Computed values

MACE-MPA-0 (machine-learned potential) gives Al2Ag2La [I4/mmm] a lowest optical phonon at the zone centre (negative if imaginary) of 64.91 cm⁻¹.

r²SCAN+rVV10 predicts that CoRuTa [P6_3/mmc] has a formation energy of -0.24 eV/atom.

hybrid DFT (HSE06) gives Al2YScN4 [P2/m] (lattice fixed to that of ScInAl2N4) a computed smallest direct gap of 1.699 eV.

DFT-LDA gives Co3ScB [Pm-3m] a magnetic moment of 0.15 μB/atom.

r²SCAN+SOC predicts that GaAlIn2S4 [Cm] ((010) in-plane biaxial strain of +0.5%) has an energy relative to the unstrained cell of 0.285 meV/atom and a mean in-plane stress, positive in tension of 0.378 GPa.

rVV10 gives ZnInTi2 [P4/mmm] a density of states within about 0.2 eV of the Fermi level of 1.140 states/eV per atom and a mean Fermi velocity of 2.268 10⁵ m/s.

MS0 predicts that Al2ZnMgSr [Imm2] has a density of states within about 0.2 eV of the Fermi level of 0.370 states/eV per atom.

SevenNet-0 (machine-learned potential) predicts that VLaNaO4 [P4/nmm] ([001] axis strained uniaxially by -2.25%) (remark: not the ground state) has a volume of 13.3 Å³/atom.

DFT (r2SCAN) predicts that Zn3CdMg2O6 [P3m1] has a hole mass (harmonic mean over directions) of 1.176 m_e.

DFT (PBEsol) gives Mo2YLaN6 [Pm] ([001] axis strained uniaxially by +1.2%) a lowest optical phonon at the zone centre (negative if imaginary) of 51.21 cm⁻¹.

evGW0@PBEsol predicts that WBaS4 [I4_1/a] has a computed smallest direct gap of 3.093 eV.

TASK gives V2W2SSe7 [P3m1] (lattice fixed to that of W2Mo2SSe7) a density of states within about 0.4 eV of the Fermi level of 0.139 states/eV per atom, a spin polarisation near the Fermi level of 40.99 % and a largest spin moment on one atom of 1.335 μB.